DFT results

compound, space group, theory, remark, result
orthorhombic Ba3GeBr2, Immm, DFT-HSE06, -, calculated Eg (direct) 0.26 eV
trigonal NbInCl6, P312, DFT-HSE06, -, calculated Eg (direct) 1.10 eV
PdPtP4, P21/c, DFT-HSE06, -, calculated Eg (direct) 1.32 eV
rhombohedral Sn3CoPO4, R3m, DFT-HSE06, -, calculated Eg (direct) 1.68 eV
scheelite calcium wolframate, -, DFT-HSE06, -, calculated Eg (direct) 5.69 eV
hexagonal Ar3Hg, P63/mmc, DFT-HSE06, -, calculated Eg (direct) 3.71 eV
cubic ordered LiI0.5Cl0.5, Fd-3m, DFT-HSE06, -, calculated Eg (direct) 4.53 eV; calculated band-gap energy (incl. SOC) 4.22 eV
orthorhombic AgNdTe2, P21212, DFT-HSE06, 4f levels left out, calculated Eg (direct) 1.20 eV